According to r²SCAN on r²SCAN+rVV10 geometries, a surface Ga atom (bonded to H and 3 O; 0.1 Å above the adsorbate-free surface's top heavy atom) beside the adsorbed product of the step H2 → H* + H* (H2 dissociates at a bond to H) on bare (010) β-Ga2O3 (surface coverage 0.73 nm⁻²) (remark: the surface is metastable, as it has a lower form; the product may have lower forms) has a Bader charge of Ga (ground state) of 1.64 e and a Bader charge of Ga (with the core hole, counting its charge) of 2.02 e.

According to ωB97M-V without VV10//ωB97X-D3(BJ), gaseous La(NCO)3 (name: tris(isocyanato)lanthanum) has a dipole moment of 3.91 D.

At the hybrid DFT (HSE06) level, interstitial hydrogen in amorphous indium tin zinc oxide (In:Sn:Zn = 3:1:2) (remark: a learned potential made the glass; not checked against measurements) shows a standard deviation over sites of the lowest single-hop barrier (charge +1, the proton moves to another O) of 0.21 eV.

According to DFT (r2SCAN), carbon on the silicon site complexed with a vanadium dopant on a silicon site in 4H-silicon carbide (space group P63mc) (4H polytype, charge 0, C1 symmetry, local vibrational mode: the 2nd highest of 6, in a phonon gap) has a share of the mode's kinetic energy (on a C 1.68 Å from the defect's C) of 0.27, a share of the mode's kinetic energy (on the defect's C) of 0.13, a share of the mode's kinetic energy (on a C 1.67 Å from the defect's C) of 0.12, a share of the mode's kinetic energy (on a C 1.69 Å from the defect's C) of 0.11, a share of the mode's kinetic energy (on a C 1.63 Å from the defect's C) of 0.07 and a share of the mode's kinetic energy (on a nearby C) of 0.04.

At the r²SCAN-D4//ωB97X-D3(BJ) level, the reactant complex of the gas-phase abstraction Mo((CH3)3CN)2(N(CH3)2)2 + OH → Mo(CH3C(CH2)(CH3)N)((CH3)3CN)(N(CH3)2)2 + H2O (calculated as a doublet) (remark: not checked against measurements) shows an enthalpy at 298 K relative to the separated reactants of -166.0 kJ/mol.

According to DD-r²SCAN, Al(Zr)–N(O) in monoclinic zirconia (space group P21/c) (most stable geometry for each charge state) (remark: not checked against measurements) has a lowest principal value of the elastic dipole (positive if it expands the crystal) (charge +2, Fermi level at the valence band top) of -8.2 eV, a middle principal value of the elastic dipole (positive if it expands the crystal) (charge +2, Fermi level at the valence band top) of -0.4 eV and a highest principal value of the elastic dipole (positive if it expands the crystal) (charge +2, Fermi level at the valence band top) of 2.1 eV.

According to r²SCAN+rVV10, a bilayer of SnSSe (S-Sn-Se from the bottom) on SnSSe (Se-Sn-S from the bottom) with its upper layer shifted 5/12 of the cell's long diagonal from AcB BaC stacking (sites lettered from the bottom, anions in capitals, AcB CbA is at 1/3) (remark: not checked against measurements) has an energy relative to AcB CbA stacking of 7.76 meV per unit cell and an interlayer spacing between the facing atomic planes of 3.155 Å.

According to DFT (r2SCAN), Os on N's site in TaN (space group P-6m2) (rich limits set by the pure elements or spontaneous vacancies, ignoring other compounds) (remark: not checked against measurements; may not be converged with the cell's size) has a solution energy (Ta-rich, Os from bulk Os) of 9.57 eV and a solution energy (N-rich, Os from bulk Os) of 12.22 eV.

According to r²SCAN with semicore states, an O atom (bonded to 1 In and 3 Zn at 1.94 to 2.13 Å) in amorphous ternary oxide containing indium and zinc in a mole ratio of 1 to 2 (no defects, quench #3) (remark: such values missed their lab check; a learned potential made the glass) has a quadrupole coupling C_Q of ¹⁷O of -1.29 MHz.

According to LAK on r²SCAN geometries, heavily doped AlAs (F-43m) with 1.56% substitution of Al by Be ([Be] = 3.4×10²⁰ cm⁻³) (neutral dopants in a periodic supercell, undoped r2SCAN lattice parameters, without SOC) (remark: the same calculation in HSE06 missed its lab check) has an optical effective mass of the holes of 0.565 m_e and a unscreened plasma energy of 0.913 eV.

At the transition-state theory with Eckart tunneling on PBE0-D3(BJ)//ωB97X-D3(BJ) level, the abstraction reaction Al(C2H5)3 + CF3 → Al(CH3CH)(C2H5)2 + CHF3 in the gas phase shows a log10 of the rate constant in cm³ molecule⁻¹ s⁻¹ (100 °C, high-pressure limit) of -15.5, a log10 of the rate constant in cm³ molecule⁻¹ s⁻¹ (200 °C, high-pressure limit) of -15.3, a log10 of the rate constant in cm³ molecule⁻¹ s⁻¹ (300 °C, high-pressure limit) of -15.1 and a log10 of the rate constant in cm³ molecule⁻¹ s⁻¹ (400 °C, high-pressure limit) of -14.9.

At the transition-state theory on r²SCAN+rVV10 level, the etch step CCl4(g) → CCl3 (near the surface, with no covalent bond to it) + Cl (on 1 Ti), with the surface's Ti-O and Ti-O parted, where the CCl3 is held as a cation (CCl4 breaking its C-Cl bond) on clean (001) surface of anatase TiO2 (periodic surface cell, 1.28 nm² in area) (remark: not checked against measurements; the saddle may be that of another motion; the surface is metastable, as it has a lower form) shows a log10 of the rate of crossing the barrier in s⁻¹ (from the gas at 1 Torr, per free site, 25 °C) of -4.3, a log10 of the rate of crossing the barrier in s⁻¹ (from the gas at 1 Torr, per free site, 250 °C) of -1.5, a log10 of the rate of crossing the barrier in s⁻¹ (from the gas at 1 Torr, per free site, 600 °C) of 0.1, a log10 of the rate constant of crossing the barrier in s⁻¹ (from the adsorbed state, 25 °C) of -2.5, a log10 of the rate constant of crossing the barrier in s⁻¹ (from the adsorbed state, 250 °C) of 4.2 and a log10 of the rate constant of crossing the barrier in s⁻¹ (from the adsorbed state, 600 °C) of 7.7.

At the r²SCAN with semicore states level, an O atom (bonded to 1 In and 2 Ga at 1.85 to 2.08 Å) in amorphous ternary oxide containing indium and gallium in a mole ratio of 1 to 2 (no defects, quench #5) (remark: such values missed their lab check; a learned potential made the glass) shows a quadrupole coupling C_Q of ¹⁷O of 4.95 MHz.

According to r²SCAN+rVV10, the etch step (*N)2(*NH)Ti(NH2) + HF(g) → (*N)2(*NH)TiF + NH3(g) (HF replacing NH2; Ti in place of the reacting Si atom) on (0001) surface of β-Si3N4 terminated by NH2 (6.0 nm⁻²) and NH (6.0 nm⁻²) (simulation box with 1.50 nm² in-plane area) (remark: the saddle covers only a later part of the step) has a Ti-F distance at the transition state (a bond that the reaction forms) of 1.92 Å, a N-H distance at the transition state (a bond that the reaction forms) of 1.02 Å, a F-H distance at the transition state (a bond that the reaction breaks) of 2.08 Å and a Ti-N distance at the transition state (a bond that the reaction breaks) of 2.51 Å.

At the B2GP-PLYP-D3(BJ)//ωB97X-D3(BJ) level, the gas-phase dissociative electron attachment e⁻ + NbCl4(NEtMe) → NbCl3(NEtMe)⁻ + Cl (remark: not checked against measurements) shows a thermochemical threshold energy at 0 K of 1.67 eV.

At the r²SCAN+rVV10 level, the etch step (*C)3CH + HCl(g) → (*C)3CCl + H2(g) (HCl replacing H) on 1 ML H on diamond(111), i.e. one H atom per top-layer C atom (simulation box with 0.88 nm² in-plane area) (remark: its k-points omit Γ, so the gap may be too wide) shows a highest occupied level of the slab (before the step, relative to vacuum) of -3.98 eV, a lowest unoccupied level of the slab (before the step, relative to vacuum) of -0.59 eV, a highest occupied level of the slab (after the step, with any gaseous product gone, relative to vacuum) of -4.43 eV and a lowest unoccupied level of the slab (after the step, with any gaseous product gone, relative to vacuum) of -0.96 eV.

According to harmonic transition-state theory on optB88-vdW//rev-vdW-DF2, the reaction Ir(MeCp)(cod)* + O* → Ir(cyclo[CCH2CH2CHCHCH2CH2CH])(MeCp)* + OH* on Ir(211) precovered with 7.7 O per nm² (1.82 nm² cell, cod: 1,5-cyclooctadiene) (remark: the same calculation in rev-vdW-DF2 missed its lab check on clean surfaces' barriers; an adsorbed state may be short-lived; may be too fast, as any rise to the separated fragments isn't counted) has a log10 of the forward rate constant in s⁻¹ (200 °C, per site at unit coverages) of -1.6, a log10 of the forward rate constant in s⁻¹ (300 °C, per site at unit coverages) of 1.0 and a log10 of the forward rate constant in s⁻¹ (400 °C, per site at unit coverages) of 2.8.

At the HSE06-D3(BJ)//r²SCAN+rVV10 level, the reaction Ga(CH3)3(g) → Ga(CH3)2* + CH3* (dissociative adsorption; Ga(CH3)2 goes to the N rest atom and CH3 to the In adatom) at an adatom and the nearest rest atom (bare In and bare N) on InN(000-1)-(2×2)-In_ad, clean surface (slab model with a 1.30 nm² lateral cell) (remark: r2SCAN+rVV10 missed its lab check on barriers) shows an activation barrier (from the adsorbed state) of 0.01 eV, a transition-state energy (relative to the separated reactants) of -2.60 eV and a reverse barrier of 1.03 eV.

According to DFT (r2SCAN), an O atom (bonded to 1 In and 2 Ga; 3.21 Å from the defect) at an O vacancy (charge 0; the missing O was bonded to 3 In; nearest metals In at 1.6 Å, In at 2.2 Å, In at 2.6 Å, In at 2.8 Å and Ga at 3.0 Å) in amorphous In-Ga oxide (In:Ga = 3:1) (remark: not checked against measurements; a learned potential made the glass; with the core hole its sign may differ) has an initial-state O 1s binding-energy shift (relative to its element's mean in the defect-free film) of 0.33 eV and an initial-state O 1s binding-energy shift (relative to the same atom without the defect) of -0.28 eV.

According to r²SCAN on r²SCAN+rVV10 geometries, a Cl atom (bonded to Ti of the surface) of reacted WCl5 (split into Cl4W (on Si and Ti) and Cl (on Ti)) on bare (001) surface of C54-TiSi2 (surface coverage 0.64 nm⁻²) (remark: the thin slab distorts; the surface is metastable, as it has a lower form; other products may be lower) has a Bader charge of Cl (ground state) of -0.63 e, a Bader charge of Cl (with the core hole, counting its charge) of -0.01 e and an adsorbate's gain of Bader electrons with the core hole (which overstates the charge transfer) of 0.45.

According to HSE06-D3(BJ)//r²SCAN+rVV10, the etch reaction MgF2(s) + 2 Hacnac(g) → Mg(acnac)2(g) + 2 HF(g) (acnac = 4-iminopent-2-en-2-olate) of bulk crystalline MgF2 (space group P42/mnm) (remark: only r2SCAN+rVV10 has a lab check's verdict) has an overall reaction energy per atom removed of 3.22 eV.

According to PBE0-D3(BJ) on r²SCAN+rVV10 geometries, the reaction Ge-Ge + CH3OH → Ge-OCH3 + H-Ge of one molecule with one Ge-Ge bond in GeSe glass (at one 2.55 Å Ge–Ge bond selected for a low-lying TS, attacked centre linked to 1 Se and 3 Ge, leaving centre to 3 Se and 1 Ge with its back bonds at 110°, 110° and 127° to that bond) (remark: not checked against measurements; a learned potential made the glass; other bonds change too) has an energy of the molecule beside the bond before it reacts (relative to the free gas and the empty glass) of 0.59 eV.

At the PBEsol + Kubo-Greenwood level, a random distribution of Mo on the Si sublattice of molybdenum disilicide (space group I4/mmm) (3.2 per 100 lattice sites, i.e. 5% of the Si sublattice, ferromagnetic initialization, static lattice, directionally averaged) (remark: the true value may be far higher, owing to localization; the host has few or slow carriers, so it may be off severalfold; relaxed without spin) shows a residual resistivity of one spin channel alone (spin parallel to the starting moments) of 770 μΩ cm and a residual resistivity of one spin channel alone (spin antiparallel to the starting moments) of 770 μΩ cm.

At the hybrid DFT (HSE06) level, W on Hf's site in HfO2 (space group Pca21) (charge -2, spin 1, about C1 symmetry, nucleus: Hf with 7 O at 2.05 to 2.24 Å, 3.39 Å from the atom with the most spin) (remark: hardly checked against measurements for such a metal; this charge is never the stable one; the electron may be partly the host's own; the isotropic part lacks core polarization) shows an isotropic ¹⁷⁷Hf hyperfine coupling a of 13.6 MHz and an axial ¹⁷⁷Hf hyperfine coupling b (A∥ = a + 2b) of -0.35 MHz.

According to r²SCAN+rVV10 on rev-vdW-DF2 geometries, an ordered monolayer of the phosphonic acid C11H25O3P (R-PO(OH)2 → RPO3H* + ½ H2, R = undecyl) on bare Au(111) substrate (3.92 molecules/nm², 2 per cell) (remark: not checked against measurements; without the herringbone reconstruction) has a reaction energy per molecule (from the uncoated surface and the gas, negative if favourable) of -1.38 eV and a work function of the uncoated surface of 5.30 eV.

At the r²SCAN on r²SCAN+rVV10 geometries level, the reaction Si-O + NH3 → Si-NH2 + H-O of one molecule with one Si-O bond in CaMgSi2O6 glass (3 typical bonds, averaged) (remark: the same calculation in r2SCAN+rVV10 missed its lab check on reaction energies; a learned potential made the glass; the search is unsure in glasses with a metal; at some sites it includes a lasting rearrangement of the glass) shows a reaction energy (from the free gas and the empty glass, negative if favourable) of 1.36 eV.

According to PBEsol ΔSCF on r²SCAN+rVV10 geometries, a Cl atom (in BCl; bonded to B; accepting an H bond from O) of the adsorbed product of the step O-H* + O-BCl2* → (O)2BCl* + HCl (earlier: BCl3 binds at O-H and loses Cl as HCl) on α-cristobalite SiO2(101) with 4.9 single silanols per nm² (coverage 0.61 per nm²) (remark: not checked against measurements; the product may have lower forms) has a core-level Cl 2p3/2 binding-energy shift (relative to Cl bonded to B in gaseous BCl3) of -1.02 eV.

According to r²SCAN ΔSCF, Ca(Al)–Vac(O) in alpha-alumina (space group R-3c) (charge -1, atom: Ca with 5 O at 2.10 to 2.43 Å, part of the defect) (remark: such values missed their lab check, which had only other elements) has a core-level Ca 2p binding-energy shift (relative to Ca on Al's site at charge -1) of -0.03 eV, an initial-state part of the Ca 2p shift (relative to Ca on Al's site at charge -1) of 0.47 eV and a final-state (screening) part of the Ca 2p shift (relative to Ca on Al's site at charge -1) of -0.50 eV.

At the PBE0-D3(BJ) on r²SCAN+rVV10 geometries level, the reaction Si-O + H2 → Si-H + H-O of one molecule with one Si-O bond in amorphous La2Si2O7 (at one 1.59 Å bond picked for a low transition state, with the attacked Si bonded to 4 O, and the leaving O to 1 Si and 2 La at angles of 94° and 114° to the bond) (remark: barely checked against measurements; a learned potential made the glass; other bonds change too; probably about 0.2 eV too low, to judge by coupled cluster on molecules; the search is unsure in glasses with a metal; the attacked bond doesn't fully break) shows a transition-state energy (relative to the free gas and the empty glass) of 1.07 eV and an activation barrier (from the molecule's lowest state beside the bond) of 1.17 eV.

At the DFT-PBEsol level, antipolar o-HfO2 (Pbca) with 6.25% Y cation substitution compensated by 1.56% vacancies on the O sublattice (epitaxial constraint: polar phase (001), biaxial strain -2%, orientation of lowest energy for this phase, 1 SQS, Hf30Y2O63) (remark: not checked against measurements) shows a calculated band gap (counting any defect levels) of 3.87 eV.

According to DD-r²SCAN, Cr(Ga) in zincblende gallium phosphide (most stable geometry for each charge state) (remark: not checked against measurements) has a relaxation volume (charge 0) of 0.7 Å³, a slope of the formation energy with tensile biaxial strain in the (001) plane (charge 0, minimum over orientations) of -43 meV/%, a slope of the formation energy with tensile biaxial strain in the (001) plane (charge 0, maximum over orientations) of 14 meV/%, a slope of the formation energy with tensile strain under uniaxial stress along [110] (charge 0, minimum over orientations) of -57 meV/% and a slope of the formation energy with tensile strain under uniaxial stress along [110] (charge 0, maximum over orientations) of 15 meV/%.

According to DFT (r2SCAN), an O atom (bonded to 1 Ga and 3 Zn; 3.29 Å from the defect) at interstitial H (charge -1; as a hydroxyl; nearest metals Zn at 2.4 Å, Ga at 2.4 Å, Ga at 2.6 Å, Ga at 2.8 Å and Zn at 3.1 Å) in a-In–Ga–Zn–O with cation ratio In:Ga:Zn = 1:3:6 (remark: not checked against measurements; a learned potential made the glass; metals trap two of the electrons, and in HSE06 such forms are almost never as stable as charge +1; without the cell's charged background, about 0.2 eV higher per unit of positive charge; with the core hole its sign may differ) has an initial-state O 1s binding-energy shift (relative to its element's mean in the defect-free film) of 0.16 eV and an initial-state O 1s binding-energy shift (relative to the same atom without the defect) of 0.06 eV.